First-principles data

Formula; Space group; Case; Theory; Result
PtHgF6; R-3; +1.6% uniaxial strain along [0001]; r²SCAN; calculated band gap 2.26 eV
TaPd6Al; P4/mmm; -1% uniaxial strain along [001]; SG4; volume 14.5 Å³ per atom
CsRbCd2SbAs; Imm2, No. 44; -; HISS; calculated band gap 0.67 eV
CrWO4; P-1; -; MACE-MPA-0 (machine-learned potential); volume 11.2 Å³ per atom